Relaxed structures from a DFT study of the ligand transfer F* + Zn(CH3)2 → CH3* + ZnF(CH3), which hands CH3 to a top Al atom (originally bonded to 5 F) on α-AlF3(01-12) at its fivefold site

They can include metastable forms and reference structures, such as a clean host or a free molecule. Learned potentials proposed many of the starting structures, and made any amorphous part.

A slab (Al48C2F144H6Zn), relaxed in r2SCAN+rVV10 with the first 56 atoms held:
201
Lattice="13.872 0 0 0.5614 13.8607 0 0 0 27.5" pbc="T T F"
F 6.68 0.451 6
F 13.616 0.451 6.001
F 3.353 3.916 6
F 10.285 3.914 6.001
F 6.958 7.379 6.001
F 13.898 7.383 6
F 3.633 10.847 6
F 10.57 10.849 6
F 1.965 0.369 7.363
F 8.901 0.369 7.363
F 3.991 1.794 7.396
F 10.927 1.794 7.397
F 5.574 3.834 7.363
F 12.509 3.834 7.362
F 0.663 5.26 7.395
F 7.6 5.259 7.396
F 2.246 7.3 7.363
F 9.181 7.299 7.362
F 4.272 8.725 7.396
F 11.207 8.725 7.395
F 5.854 10.765 7.363
F 12.791 10.765 7.363
F 0.944 12.19 7.396
F 7.88 12.19 7.396
Al 0.153 0.141 7.579
Al 7.089 0.141 7.579
Al 3.762 3.606 7.579
Al 10.697 3.606 7.58
Al 0.434 7.072 7.579
Al 7.37 7.071 7.579
Al 4.042 10.536 7.579
Al 10.978 10.537 7.579
Al 3.605 0.18 7.966
Al 10.541 0.18 7.967
Al 0.277 3.646 7.966
Al 7.214 3.645 7.967
Al 3.886 7.111 7.966
Al 10.822 7.111 7.965
Al 0.559 10.576 7.966
Al 7.494 10.576 7.966
F 6.93 1.913 8.076
F 13.866 1.913 8.076
F 2.002 3.298 8.083
F 8.938 3.297 8.086
F 3.603 5.378 8.076
F 10.539 5.378 8.075
F 5.611 6.763 8.085
F 12.546 6.763 8.082
F 7.211 8.843 8.075
F 14.147 8.843 8.077
F 2.283 10.227 8.084
F 9.219 10.228 8.083
F 3.883 12.308 8.076
F 10.819 12.308 8.077
F 5.891 13.693 8.084
F 12.827 13.693 8.084
F 4.161 3.337 9.412
F 0.813 6.799 9.425
F 7.744 6.813 9.425
F 4.418 10.267 9.423
F 11.357 10.265 9.413
F 8.025 13.737 9.419
F 11.054 3.374 9.485
F 1.074 13.736 9.456
F 3.294 0.608 9.614
F 10.247 0.604 9.616
F 6.926 4.074 9.621
F 13.809 4.101 9.586
F 3.564 7.537 9.614
F 10.516 7.511 9.62
F 7.168 11 9.612
F 14.11 10.992 9.614
F 2.145 4.072 10.787
F 5.456 0.61 10.869
F 12.406 0.588 10.949
F 0.689 2.002 10.859
F 7.602 2.024 10.885
F 4.277 5.488 10.885
F 5.727 7.539 10.871
F 12.681 7.52 10.887
F 0.934 8.929 10.902
F 7.871 8.955 10.885
F 2.401 10.98 10.871
F 9.334 11 10.868
F 4.558 12.412 10.88
F 11.492 12.405 10.855
F 9.079 4.08 10.976
F 11.22 5.478 10.97
Al 7.208 0.286 11.136
Al 3.888 3.745 11.122
Al 0.55 7.191 11.142
Al 7.483 7.214 11.143
Al 4.155 10.677 11.134
Al 11.088 10.676 11.123
Al 0.28 0.271 11.212
Al 0.428 3.732 11.249
Al 3.749 0.285 11.349
Al 10.83 3.736 11.282
Al 4.022 7.218 11.345
Al 0.685 10.668 11.336
Al 7.622 10.685 11.348
Al 10.676 0.272 11.353
Al 7.361 3.755 11.366
Al 10.954 7.21 11.361
F 10.426 2.016 11.63
F 3.488 2.055 11.61
F 5.592 3.432 11.607
F 12.592 3.387 11.608
F 7.084 5.522 11.615
F 14.068 5.482 11.613
F 2.27 6.884 11.613
F 9.194 6.906 11.623
F 3.767 8.978 11.617
F 10.7 8.984 11.585
F 12.807 10.349 11.611
F 5.866 10.357 11.618
F 7.366 12.446 11.607
F 14.326 12.417 11.642
F 2.57 13.801 11.615
F 9.476 13.803 11.591
F 6.902 0.746 12.873
F 0.999 3.474 12.928
F 3.543 4.22 12.871
F 14.12 7.581 12.919
F 7.141 7.687 12.875
F 3.824 11.144 12.874
F 10.779 11.138 12.859
F 0.053 0.737 12.97
F 10.628 4.115 13.022
F 4.165 0.021 13.062
F 7.699 3.486 13.082
F 4.395 6.949 13.076
F 11.368 7.029 13.067
F 1.079 10.326 13.053
F 8 10.413 13.069
F 11.571 13.789 13.057
F 12.829 4.212 14.225
F 2.165 0.7 14.347
F 11.211 2.074 14.328
F 1.24 12.485 14.284
F 4.253 2.182 14.42
F 5.718 4.145 14.4
F 7.854 5.65 14.441
F 2.358 7.529 14.402
F 9.295 7.657 14.382
F 4.501 9.091 14.421
F 11.484 9.104 14.413
F 5.981 11.044 14.419
F 12.944 11.031 14.436
F 8.129 12.549 14.403
Al 7.293 0.432 14.528
F 9.032 0.634 14.471
Al 3.998 3.906 14.513
Al 7.567 7.374 14.522
Al 4.246 10.836 14.519
Al 11.173 10.822 14.506
Al 0.594 3.815 14.586
Al 0.623 7.369 14.586
Al 0.449 0.381 14.712
F 0.916 5.584 14.811
Al 0.843 10.816 14.822
Al 3.874 0.42 14.902
Al 10.818 0.416 14.871
Al 11.026 3.827 14.888
Al 7.508 3.877 14.92
Al 4.144 7.341 14.906
Al 11.043 7.355 14.894
Al 7.753 10.811 14.908
F 12.595 0.042 15.016
F 10.728 5.629 15.012
F 5.664 0.093 15.094
F 7.132 2.071 15.129
F 0.239 2.192 15.112
F 9.239 3.543 15.084
F 2.309 3.603 15.119
F 3.829 5.536 15.139
F 5.929 7.055 15.11
F 12.878 7.077 15.148
F 7.414 9.018 15.139
F 2.617 10.503 15.121
F 9.546 10.489 15.084
F 11.062 12.439 15.135
F 4.105 12.477 15.127
F 0.543 9.03 15.175
F 0.761 0.042 16.411
F 10.603 0.701 16.505
F 3.611 0.85 16.488
F 7.129 4.29 16.491
F 3.794 7.752 16.482
F 10.767 7.813 16.476
F 7.465 11.229 16.493
F 0.547 11.29 16.459
C 11.738 3.656 16.713
H 12.548 4.377 16.914
H 12.108 2.661 16.97
H 10.972 3.891 17.459
Zn 13.98 12.963 17.576
H 11.925 13.501 18.82
C 12.828 12.953 19.088
H 12.573 11.928 19.356
H 13.309 13.439 19.935
